With AFQMC on cohesion (against r2SCAN), we obtain for rock-salt barium monoxide (space group Fm-3m) a correction by AFQMC to the cohesive energy of -0.08 eV per atom.
Calculations on CrPu<sub>2</sub>VO<sub>6</sub> (space group P2<sub>1</sub>/c) with PBE+U yield a volume of 11.8 Å³/atom.
Calculations on SrNiAs (space group P6<sub>3</sub>/mmc) with r²SCAN yield a formation energy of -0.88 eV/atom.
Calculations on Mg<sub>2</sub>NiReO<sub>6</sub> (space group R3) with r2SCAN+U+rVV10 yield a magnetic moment of 0.00 μB/atom.
Calculations on YFe<sub>2</sub>Si<sub>2</sub> (space group I4/mmm) with r²SCAN yield a shear modulus of 73 GPa and a Young's modulus of 184 GPa.
Calculations on γ-lithium metaborate (temperature: 1600) with PET-MAD yield a difference between the largest and the smallest expansion along the cell's axes, from 300 K to 1600 K, in dynamics under a universal potential of 21.3 10⁻⁶/K.
Calculations on KBaTe<sub>4</sub> (space group P4/nbm) with r²SCAN yield a density of 4.82 g/cm³, an energy above competing phases of 35 meV/atom, a cohesive energy of 3.04 eV/atom and a states at Fermi level of 0.24 per eV per atom.
With PBE, we obtain for Na<sub>2</sub>Ti<sub>2</sub>Sb<sub>2</sub>O (space group I4/mmm) a largest atomic moment of 0.16 μB, a magnetisation of 0.04 T, a size of the spin polarisation at Fermi level of 29 % and a lead of parallel spins over the best other order of 0.0 meV per magnetic atom.
Calculations on La<sub>2</sub>CoRuO<sub>6</sub> (space group R-3) with r2SCAN+U yield a calculated least direct gap of 0.65 eV.
With r²SCAN, we obtain for NaNbTe2 (space group P63/mmc, hexagonal) (species: O2) an energy given off on taking up O2 of 7.79 eV per molecule and a mass that the first step takes up as O2 of 1.7 %.
With r2SCAN+rVV10, we obtain for Gd<sub>2</sub>MgSb<sub>4</sub> (space group P-4m2) a shear modulus of 36 GPa and a Young's modulus of 89 GPa.
With r²SCAN, we obtain for CaNi2P2 (space group I4/mmm) a volume of 14.1 Å³/atom.
Calculations on potassium hexafluoroantimonate(V) (space group P-31c) with r²SCAN yield an electronic permittivity by r2SCAN of 1.78.
With r2SCAN+rVV10, we obtain for KLi<sub>4</sub>Br<sub>5</sub> (space group I-4) a density of 2.79 g/cm³, an energy above competing phases of 55 meV/atom and a cohesive energy of 3.21 eV/atom.
Calculations on Mn<sub>2</sub>Fe<sub>6</sub>S<sub>11</sub> (space group C2) with r²SCAN yield a density of 3.32 g/cm³, an energy above competing phases of 50 meV/atom and a cohesive energy of 4.14 eV/atom.
With HSEsol, we obtain for KSbS<sub>2</sub> (space group C2/c) a magnetic moment of 0.00 μB/atom.